Calculated properties

## gas-phase reaction SiCl2(NH2)2 → SiCl(NH2)2 + Cl
a collision-limit estimate on ωB97M-V//PBE0-D3(BJ) results
remark: not checked against measurements
log10 of the upper-bound first-order rate constant (s⁻¹) in the high-pressure limit at 200 °C: -36.6
log10 of the upper-bound first-order rate constant (s⁻¹) in the high-pressure limit at 300 °C: -27.2
log10 of the upper-bound first-order rate constant (s⁻¹) in the high-pressure limit at 400 °C: -20.6

## AlH2Cp adsorbed on Al/Ir-terminated IrAl(110)
optB88-vdW//rev-vdW-DF2 results
remark: the same calculation in rev-vdW-DF2 missed its lab check on binding energies; a bond is so stretched that an adsorbate may be little more than its pieces
ΔG_ads (harmonic approximation, 200 °C, 10 Pa): -2.18 eV
ΔG_ads (harmonic approximation, 300 °C, 10 Pa): -1.87 eV
ΔG_ads (harmonic approximation, 400 °C, 10 Pa): -1.56 eV

## amorphous indium gallium zinc oxide with an atomic ratio of In:Ga:Zn = 5:1:6, O atom (neighbours Zn at 1.97 Å (which has 3 O), In at 2.12 Å (5 O), Zn at 2.14 Å (5 O), Zn at 2.14 Å (4 O); 2.59 Å from the defect) at interstitial H (charge 0; as H on metal; nearest metals Zn at 1.7 Å, Zn at 1.7 Å, In at 3.0 Å, Ga at 3.3 Å and Zn at 3.7 Å)
HSE06 on r²SCAN geometries results
remark: a learned potential made the glass; the structure isn't a minimum in HSE06; this form is never the stable one in HSE06
atomic s spin population ρs in the PAW sphere: 0.005 electrons
np↑ − np↓ within the atomic PAW sphere: 0.148 electrons

## gas-phase dissociative ionization e⁻ + toluene → C7H7 (SMILES Cc1[c]cccc1) + H⁺ + 2 e⁻
CCSD(T)//ωB97X-D3(BJ) results
Eth (thermochemical, 0 K): 18.39 eV

## a-Si₃N₄ slab terminated by NH₂ (4.3 nm⁻²) and NH (4.3 nm⁻²), reaction C4H11N* → C4H8 + H2N* + H* at a full inhibitor layer of butylamine (bound by BuNH2 → C4H11N*; 1.7 per nm²), in-plane cell area 1.16 nm²
ωB97M-V//r²SCAN+rVV10 results
remark: r2SCAN+rVV10 missed its lab check on layers' densities and losses; its edge-sharing tetrahedra may be unusually reactive; one patch of a glass that a learned potential made; other bonds change too; the initial surface has a lower form; the slab has a lower form
energy barrier: 1.32 eV
energy change of reaction, with the products still adsorbed: -0.67 eV
reaction energy after desorption of the gaseous product: -0.14 eV

## aqueous cleavage of the Si-N bond of Si(OH)3-N(SiH3)2 (a cluster model of silicon nitride) by HO2⁻ (keeping its O-O bond), plus 3 explicit H2O, etchant conc. 1 M, proceeding associatively
ωB97M-V/SMD//B3LYP-D4 results
remark: this method missed its lab check
electronic energy of the product complex relative to the isolated reactants: -82.9 kJ mol⁻¹

## NH₂-functionalized α-cristobalite SiO₂(101) (4.9 groups/nm²), Cl atom (in Cl3Hf; bonded to Hf; one of 3 alike) of the adsorbed product of the step N-H* + HfCl4 → N-HfCl3* + HCl, adsorption density 0.61 nm⁻²
HSE06 ΔSCF on r²SCAN+rVV10 geometries results
remark: its lab check passed, but had no case like this; one of several forms of this termination; the surface is metastable, as it has a lower form; the product may have lower forms
Cl 2p3/2 BE (vs. E_vac of the adsorbate-free surface, one-point calibration to experiment): 202.46 eV

## In₂Ir (space group #70), relaxed using the r2SCAN functional, a the shortest axis and c the longest
DFT-r2SCAN results
average carrier speed at the Fermi level: 6.14 ×10⁵ m/s

## atomic F adsorbed on Ir(111), with a quarter layer of O in fcc hollows (2×2), 0.98/nm² coverage
rev-vdW-DF2 results
remark: not checked against measurements
adsorbate binding energy Eb (more negative = stronger binding): -3.76 eV
adsorption energy with respect to 1/2 F₂(g): -2.58 eV

## gas-phase dissociative ionization e⁻ + AlCl3(SMe2) → AlCl3 + Me2S⁺ + 2 e⁻
ωB97M-V//ωB97X-D3(BJ) results
remark: not checked against measurements
Eth (thermochemical, 0 K): 9.82 eV

## clean Mo(110) surface, Cl atom (bonded to 3 Mo of the surface; one of 4 alike) of reacted WCl5 (split into ClW (on Mo) and 4 × Cl (on Mo)), adsorption density 0.89 nm⁻²
RPBE ΔSCF on r²SCAN+rVV10 geometries results
remark: not checked against measurements; other products may be lower
Cl 2p3/2 core-level shift (CLS) from Cl bound to H in gas-phase HCl after conversion to the vacuum scale by adding the adsorbate-free surface's work function: -3.55 eV

## hydroxyl-terminated α-Al₂O₃(0001), 15.3 bridging OH per nm², reaction O-H* + SiH3(NSi2H6) → O-SiH3* + disilazane (first ligand exchange), in-plane supercell area 1.37 nm²
transition-state theory on rev-vdW-DF2//r²SCAN+rVV10 results
remark: r2SCAN+rVV10 missed its lab check on barriers
log10 k_ads→TS (k in s⁻¹) at 100 °C: 2.4
log10 k_ads→TS (k in s⁻¹) at 200 °C: 4.3
log10 k_ads→TS (k in s⁻¹) at 300 °C: 5.6
log10 k_ads→TS (k in s⁻¹) at 400 °C: 6.5

## B in place of one Si atom in the top plane of the Si-terminated MnP-type RhSi(011) surface, cell edges b₀ < a₀ < c₀
r²SCAN+rVV10 on rescaled rev-vdW-DF2 geometries results
remark: the same calculation in rev-vdW-DF2 missed its lab check on pure metals
substitution energy of B for Si (B referenced to gas-phase BH₃ minus 3/2 H₂, Si to solid Si): 0.33 eV
segregation energy relative to the equivalent site 4.2 Å below the surface (negative if this site is favored): -0.61 eV

## gas-phase reaction TiCp2Cl2 + H2 → TiCpHCl2 + CpH
transition-state theory on ωB97M(2)//PBE0-D3(BJ) results
remark: not checked against measurements
log10 of the reaction frequency per molecule (s⁻¹) in 100 Pa of co-reactant at 200 °C: -17.9
log10 of the reaction frequency per molecule (s⁻¹) in 100 Pa of co-reactant at 300 °C: -14.1
log10 of the reaction frequency per molecule (s⁻¹) in 100 Pa of co-reactant at 400 °C: -11.3

## 8-formula-unit SrTiO₃ perovskite supercell with 4 Ca substituted for Sr, one quasi-random cell, (001) film clamped to the lattice of SrMoO3, space group Pm, pseudocubic axes a ≤ b
PBEsol on r²SCAN+rVV10 geometries results
remark: not checked against measurements; for one orientation of the dopants
site-averaged aa component of the Ti Born effective charge tensor: 5.40 e
avg. Ti Born effective charge (BEC, bb component): 5.87 e
mean titanium Born dynamical charge along c: 6.66 e
site-averaged aa component of the O Born effective charge tensor: -2.66 e
avg. O Born effective charge (BEC, bb component): -2.82 e
mean oxygen Born dynamical charge along c: -3.05 e

## the gas-phase ion-pair formation e⁻ + CF3CH2OCF2CHF2 → CHF2CF2O⁻ + CF3CH2⁺ (rearranged) + e⁻, parent molecule: 1,1,2,2-tetrafluoroethyl 2,2,2-trifluoroethyl ether
PBE0-D3(BJ)//ωB97X-D3(BJ) results
remark: not checked against measurements
Eth (thermochemical, 0 K): 8.57 eV

## gaseous IrOBr2, name: dibromooxoiridium
ωB97X-D3(BJ) results
q_Hirshfeld(Ir): 0.32 e
q_Hirshfeld(O): -0.17 e
Hirshfeld charge q(Br) per atom: -0.07 e
Ir Hirshfeld spin population: 0.58
O Hirshfeld spin population: 0.37
Hirshfeld spin population on each Br atom: 0.02

## gaseous MoSCl2, name: dichlorosulfidomolybdenum
r²SCAN-D4//ωB97X-D3(BJ) results
remark: the singlet is spin-contaminated, so the true gap is probably about twice this
relative electronic energy of the singlet (triplet = 0): 0.22 eV

## InMe3 adsorbed on fluorinated monoclinic ZrO2(-111), with 18.0 F per nm², coverage 0.75 per nm², reacted: split into InC2H6 (on F) and CH3 (on Zr), 1 In-C bond opened
rev-vdW-DF2//r²SCAN+rVV10 results
remark: not checked against measurements; the surface is metastable, as it has a lower form; other products may be lower
energy of reactive adsorption from the gas phase, negative for exothermic adsorption: -1.06 eV

## clean CoO(100) surface, ligand transfer O* + SF4 → O-SF3* + F*, which hands F to a top Co atom (originally bonded to 5 O), 1.42 nm² slab cell
r²SCAN+rVV10 results
remark: not checked against measurements; a surface atom is also pulled from its site
binding energy of the reactant on the surface before reaction (negative if bound): -2.19 eV

## N_O in an MIM capacitor (orthorhombic Hf₀.₅Zr₀.₅O₂ insulator, TiN(111) electrodes), sheet concentration of 6.3×10¹³ cm⁻² in orthorhombic-phase Hf₀.₅Zr₀.₅O₂, 8.8 Å from the electrode's outer atomic plane at interface 2, site with bonds to 2 Hf and 1 Zr
DFT-HSE06 results
remark: one site in one model; run without spin; not checked against measurements
E_form (EF = electrode Fermi level, μ referenced to molecular N₂ and O₂): 2.67 eV

## the gas-phase dissociation PH2(NH2) → PH(NH2) + H
B2GP-PLYP-D3(BJ)//ωB97X-D3(BJ) results
remark: not checked against measurements; a structure keeps a stray imaginary mode
bond dissociation energy (BDE) at 0 K: 3.08 eV

## Cl-Ge(100) surface (2×1, 1 Cl on each dimer atom), etch step (*Ge)2(*GeCl)GeCl + Br2(g) → (*Ge)2GeBrCl + *GeBrCl (Br2 breaking the Ge-Ge dimer bond), A_cell = 1.28 nm²
r²SCAN+rVV10 results
remark: this method missed its lab check on barriers; a lower path may exist
activation energy from the adsorbed state: 0.40 eV
ΔE‡ measured from the separated reactants: 0.19 eV
reverse activation barrier: 1.20 eV
overall Ea (max. rise from any state to a later state): 0.40 eV

## Er-substituted polar orthorhombic HfO₂ with Er on 18.8% of cation sites and 4.69% of the O sites vacant to compensate it, zero external stress, one Hf₂₆Er₆O₆₁ SQS supercell, one domain, index 1 for the long axis and 3 for the polar axis, pointing along P relative to fluorite
DFT-PBEsol results
remark: not checked against measurements; the polar phase is strongly distorted; functionals disagree widely
d33: -1.0 pm/V
d33,f (clamped film, along c): 0.71 pm/V

## the reaction Co(cyclo[CCHCHCHCH])(Cp)* → Co(Cp)* + cyclo[CCHCHCHCH]* on Co(0001)
RPBE//rev-vdW-DF2 results
remark: the saddle has no imaginary mode on a rigid slab
forward activation barrier from the adsorbed reactant: 0.68 eV

## the gas-phase reaction Mg(iPr-amd)2 → Mg(iPr-amd) + iPr-amd, iPr-amd: N,N'-diisopropylacetamidinato
a collision-limit estimate on r²SCAN-D4//PBE0-D3(BJ) results
remark: not checked against measurements
log10 of the upper-bound first-order rate constant (s⁻¹) in the high-pressure limit at 200 °C: -25.1
log10 of the upper-bound first-order rate constant (s⁻¹) in the high-pressure limit at 300 °C: -17.0
log10 of the upper-bound first-order rate constant (s⁻¹) in the high-pressure limit at 400 °C: -11.2

## tetragonal (P4mm) KNbO₃(001) sandwiched between NiO₂-terminated LaNiO₃(001) electrodes under short-circuit conditions, single-domain KO-terminated slab, 17 cation layers thick, cubic perovskite LaNiO₃ constrained to the slab's in-plane lattice, abrupt contacts
RPBE on r²SCAN+rVV10 geometries results
remark: not checked against measurements; sensitive to spin; carriers spilled into the film in r2SCAN+rVV10, so barriers and fields reflect a pinned band edge, not the interface
out-of-plane E-field in the film (negative if depolarizing): -2.0 MV/cm

## gaseous AsF2Br, name: bromodifluoroarsine
B2GP-PLYP-D3(BJ)//ωB97X-D3(BJ) results
first vertical ionization energy: 11.19 eV

## clean Cu(111) surface, bis(ethylcyclopentadienyl)ruthenium adsorbed on a full inhibitor layer of butylamine (bound by BuNH2 → C4H10N* + ½ H2; 6.1 per nm²), less one molecule per cell,, A = 1.48 nm², P = 10 Pa
transition-state theory on rev-vdW-DF2//r²SCAN+rVV10 results
remark: not checked against measurements; with estimated vibrations
log10 of the equilibrium site occupancy (fraction of sites) by the intact molecule at 250 °C, neglecting reactions: -8.7

## Si(110) with a single hydrogen atom chemisorbed on each first-layer silicon atom, etch step (*Si)(*SiH)2SiH + HBr(g) → (*SiH)2SiHBr + *SiH (HBr breaking the Si-Si back bond), A_cell = 1.25 nm²
HSE06-D3(BJ)//r²SCAN+rVV10 with a ωB97M-V cluster correction results
remark: r2SCAN+rVV10 missed its lab check on barriers
activation energy from the adsorbed state: 2.36 eV
ΔE‡ measured from the separated reactants: 2.22 eV
reverse activation barrier: 2.73 eV
overall Ea (max. rise from any state to a later state): 2.36 eV

## Al (space group #225), Mn_Al–F_Al pair (with F off-center), 108-site cell, d_pair = 3.41 Å, site-to-site distance 3.99 Å, 2 host neighbors in common, CN(F–Al) = 3
DFT-r2SCAN results
Mn magnetic moment: 3.25 μB
F magnetic moment: 0.01 μB

## amorphous indium gallium zinc oxide with an atomic ratio of In:Ga:Zn = 1:2:1, In atom (neighbours O at 2.14, 2.15, 2.26 and 2.26 Å; H at 2.23 Å; nearest metal Zn at 3.02 Å; 1.71 Å from the defect) with the most spin in its sphere at an O vacancy holding one H (charge 0; as H on metal; the missing O was bonded to 2 In, 1 Ga and 1 Zn; nearest metals In at 1.7 Å, Zn at 1.9 Å, Ga at 2.5 Å, In at 2.7 Å and Zn at 3.9 Å)
HSE06 on r²SCAN geometries results
remark: a learned potential made the glass; this form is never the stable one in HSE06
atomic s spin population ρs in the PAW sphere: 0.114 electrons
np↑ − np↓ within the atomic PAW sphere: 0.059 electrons
net spin of d character in the atom's projector augmented-wave sphere: 0.006 electrons